Calculated properties

Tl₂CuNiF₆ (space group P4/mbm) / a study of an altermagnet's splitting in HSE06 (with r2SCAN+rVV10's k-mesh correction) (remark: from a coarse k-mesh) / average altermagnetic spin splitting (HSE06) 0.002 eV
Ca₂LuRuO₆ (space group Pna2₁) / a study of an altermagnet's splitting in HSE06 (with r2SCAN's k-mesh correction) (remark: from a coarse k-mesh) / average altermagnetic spin splitting (HSE06) 0.012 eV
CuMnO(SO₄) (space group C2/c) / a test of r2SCAN's magnetic order (no splitting calculated) / average altermagnetic spin splitting (HSE06) 0.000 eV
CuNi(TeO₃)₂ (space group P2₁/c) / a study of an altermagnet's splitting in HSE06 (with r2SCAN's k-mesh correction) (remark: from a coarse k-mesh) / average altermagnetic spin splitting (HSE06) 0.060 eV
VF₂ (space group P4₂/mnm) / a test of r2SCAN's magnetic order (no splitting calculated) / average altermagnetic spin splitting (HSE06) 0.000 eV
VBr₃ (space group Ama2) / a test of r2SCAN+U+rVV10's magnetic order (no splitting calculated) / average altermagnetic spin splitting (HSE06) 0.000 eV
Mn4O2I3Br (space group Amm2) / a study of an altermagnet's splitting in HSE06 (with r2SCAN's k-mesh correction) (remark: from a coarse k-mesh) / average altermagnetic spin splitting (HSE06) 0.300 eV
Li₂CuCrO₄ (space group Imma) / a test of r2SCAN's magnetic order (no splitting calculated) / average altermagnetic spin splitting (HSE06) 0.000 eV
Fe(OH)₂Cl (space group P4̄2₁m) / a study of an altermagnet's splitting in HSE06 (with r2SCAN's k-mesh correction) / average altermagnetic spin splitting (HSE06) 0.048 eV
NiFeBr4 (space group P21) / a study of an altermagnet's splitting in HSE06 (with r2SCAN+U+rVV10's k-mesh correction) / average altermagnetic spin splitting (HSE06) 0.008 eV
dolerophanite (Cu₂O(SO₄)) / a test of r2SCAN+rVV10's magnetic order (no splitting calculated) / average altermagnetic spin splitting (HSE06) 0.000 eV
CoFe2F6 (space group P42/mnm) / a study of an altermagnet's splitting in HSE06 (with r2SCAN+U's k-mesh correction) (remark: from a coarse k-mesh) / average altermagnetic spin splitting (HSE06) 0.009 eV
NaVO2 (space group R-3m) / a test of r2SCAN+U's magnetic order (no splitting calculated) / average altermagnetic spin splitting (HSE06) 0.000 eV
perovskite CdVO₃ / a study of an altermagnet's splitting in HSE06 (with r2SCAN+U's k-mesh correction) (remark: from a coarse k-mesh) / average altermagnetic spin splitting (HSE06) 0.026 eV
CuMnSI (space group I2₁2₁2₁) / a study of an altermagnet's splitting in HSE06 (with r2SCAN's k-mesh correction) (remark: from a coarse k-mesh) / average altermagnetic spin splitting (HSE06) 0.072 eV
Mn₂FeCl₆ (space group Pnnm) / a study of an altermagnet's splitting in HSE06 (with r2SCAN+U's k-mesh correction) (remark: from a coarse k-mesh) / average altermagnetic spin splitting (HSE06) 0.085 eV
CuCrO(PO₄) (space group C2/c) / a test of r2SCAN's magnetic order (no splitting calculated) / average altermagnetic spin splitting (HSE06) 0.000 eV
FeScO2(OH)2 (space group Cc) / a study of an altermagnet's splitting in HSE06 (with r2SCAN+U's k-mesh correction) / average altermagnetic spin splitting (HSE06) 0.058 eV
Rb₂MnCl₅ (space group P4/mmm) / a test of r2SCAN+U+rVV10's magnetic order (no splitting calculated) / average altermagnetic spin splitting (HSE06) 0.000 eV
Sm₄Fe₃PdO₁₂ (space group P2₁/c) / a study of an altermagnet's splitting in HSE06 (with r2SCAN's k-mesh correction) (remark: from a coarse k-mesh) / average altermagnetic spin splitting (HSE06) 0.179 eV
tetragonal SrCuO₂ / a test of r2SCAN's magnetic order (no splitting calculated) / average altermagnetic spin splitting (HSE06) 0.000 eV
CrSbO₄ (space group I4₁md) / a study of an altermagnet's splitting in HSE06 (with r2SCAN+U's k-mesh correction) / average altermagnetic spin splitting (HSE06) 0.082 eV
CoMnPN3 (space group Cc) / a test of r2SCAN+rVV10's magnetic order (no splitting calculated) / average altermagnetic spin splitting (HSE06) 0.000 eV
Cu₂OCl₂ (space group Fddd) / a test of r2SCAN's magnetic order (no splitting calculated) / average altermagnetic spin splitting (HSE06) 0.000 eV
RbMnF4 (space group P21/c) / a test of r2SCAN's magnetic order (no splitting calculated) / average altermagnetic spin splitting (HSE06) 0.000 eV
schafarzikite-type NiSb₂O₄ / a study of an altermagnet's splitting in HSE06 (with r2SCAN's k-mesh correction) (remark: from a coarse k-mesh) / average altermagnetic spin splitting (HSE06) 0.028 eV
Ba2YbRuO6 (space group Fm-3m) / a test of r2SCAN's magnetic order (no splitting calculated) / average altermagnetic spin splitting (HSE06) 0.000 eV
Li₂CrO₂F (space group P3̄m1) / a test of r2SCAN+U's magnetic order (no splitting calculated) / average altermagnetic spin splitting (HSE06) 0.000 eV
CsMnP (space group P4/nmm) / a test of r2SCAN+rVV10's magnetic order (no splitting calculated) / average altermagnetic spin splitting (HSE06) 0.000 eV
Mn₂VO₅ (space group C2/c) / a study of an altermagnet's splitting in HSE06 (with r2SCAN+U's k-mesh correction) (remark: from a coarse k-mesh) / average altermagnetic spin splitting (HSE06) 0.082 eV
IrO₂ (space group P4₂/mnm) / a test of r2SCAN+rVV10's magnetic order (no splitting calculated) / average altermagnetic spin splitting (HSE06) 0.000 eV
LiNiFeF₆ (space group P4₂nm) / a test of r2SCAN+U's magnetic order (no splitting calculated) / average altermagnetic spin splitting (HSE06) 0.000 eV